Computed values

DD-PBE0 on HSE06 geometries run on A-lanthanum sesquioxide, tin atom occupying a lanthanum lattice site, charge -2, spin 1/2, about C1 symmetry, nucleus: La with 7 O at 2.32 to 2.81 Å, 4.03 Å from the atom with the most spin, mean of 2 alike (remark: this charge is never the stable one; the isotropic part lacks core polarization) finished: isotropic HFCC for lanthanum-139 = 16.8 MHz, anisotropic ¹³⁹La hyperfine coupling constant b (A∥ = a + 2b) = 2.34 MHz